DFT results

Compound  System  Functional  Remark  Formation energy relative to the as-built neutral site at charge 0 [eV]
regular Si atom (as a self-trapping site) near the interface of HfO2/SiO2 on Si(001) (model 2)  1.9 Å into the amorphous SiO2 from interface 1, the upper (001) face of Si against SiO2, at a site bonded to 4 O, Fermi level at the VBM of Si  HSE06  one site in one model; not checked against measurements  0.00